crystal & space group & system & theory & remark & result \\
\hline
O vacancy near the interface of SiO$_{2}$ on Si$_{0.5}$Ge$_{0.5}$(001) at its own lattice constant & - & within a-SiO$_{2}$, 0.0 Å beyond interface 1, first shell of 2 Si & HSE06 hybrid DFT & one site in one model; this method missed its lab check & effective correlation energy U (charge -1) -2.20 eV \\
MgO & Fm-3m & Tc on Mg's site, charge +3, spin 1, about D4h symmetry, nucleus: O with 1 Tc at 1.93 Å and 5 Mg at 2.18 to 2.36 Å, 1.93 Å from the atom with the most spin, mean of 4 alike & PBEsol on HSE06 geometries & - & isotropic ¹⁷O hyperfine coupling a -0.26 MHz; axial ¹⁷O hyperfine coupling b (A∥ = a + 2b) -6.44 MHz; quadrupole coupling eQVzz/h of ¹⁷O 2.26 MHz; net spin on the atom (in its Voronoi cell) 0.067 electrons \\
ZrSiO4 & I41/amd & N on O's site next to P on Si's site, charge -2, Cs symmetry, local vibrational mode: the 3rd highest of 3, in a phonon gap & r2SCAN meta-GGA & its lab check passed, but had no case like this & isotope shift of the harmonic wavenumber (¹⁵N in place of ¹⁴N at the defect's N) -7.3 cm-1; isotope shift of the harmonic wavenumber (¹⁸O in place of ¹⁶O at an O 2.56 Å from the defect's N) -17.5 cm-1 \\
otherwise H-covered Si(001)-2×1 with unrebonded SB steps & - & reaction Si3H8(g) → SiH(SiH3)2* + H* (dissociative adsorption) at two neighbouring atoms of a step's edge (bare Si and bare Si), 4.73 nm² cell & r²SCAN+rVV10 & - & length of the new Si-Si bond in the product 2.36 Å; length of the new H-Si bond in the product 1.50 Å \\